Computed values

Task: estimate the a model fitted to full electron-phonon transport (PBEsol, on bands fitted to HSE06's) result for AlHoO₃ perovskite.
Answer: maximum n-type power factor (direction-averaged, from a model fitted to full matrix elements) 3.6 μW/(cm K²)

Q: What does a model fitted to full electron-phonon transport (PBEsol, on bands fitted to HSE06's) give for ordered Mg₀.₅Cd₀.₅Se (P4̄m2)?
A: The maximum n-type power factor (direction-averaged, from a model fitted to full matrix elements) is 4.0 μW/(cm K²).

Q: What does a model fitted to full electron-phonon transport (PBEsol, on bands fitted to HSE06's) give for AgAl3As2Se2 (P-4m2)?
A: The maximum n-type power factor (direction-averaged, from a model fitted to full matrix elements) is 7.5 μW/(cm K²).

Q: What does a model fitted to full electron-phonon transport (PBEsol, on bands fitted to HSE06's, with spin-orbit coupling) give for CoSSb (P2₁3) (remark: not converged)?
A: The maximum n-type power factor (direction-averaged, from a model fitted to full matrix elements) is 30 μW/(cm K²).

Task: estimate the a model fitted to full electron-phonon transport (PBEsol, on bands fitted to HSE06's, with spin-orbit coupling) result for BeMgTe₂ (I4̄2d).
Answer: maximum n-type power factor (direction-averaged, from a model fitted to full matrix elements) 6.4 μW/(cm K²)

Q: What does a model fitted to full electron-phonon transport (PBEsol, on bands fitted to HSE06's) give for Al₂GeMgN₄ (Pmn2₁) (carriers: electrons)?
A: The maximum n-type power factor (direction-averaged, from a model fitted to full matrix elements) is 14 μW/(cm K²).

Task: estimate the a model fitted to full electron-phonon transport (PBEsol, on bands fitted to HSE06's, with spin-orbit coupling) result for CdI2-type GeI2 (P-3m1) (carriers: electrons).
Answer: maximum n-type power factor (direction-averaged, from a model fitted to full matrix elements) 4.0 μW/(cm K²)

Q: What does a model fitted to full electron-phonon transport (PBEsol, on bands fitted to HSE06's) give for wurtzite BeO (P63mc) (carriers: electrons)?
A: The maximum n-type power factor (direction-averaged, from a model fitted to full matrix elements) is 29 μW/(cm K²).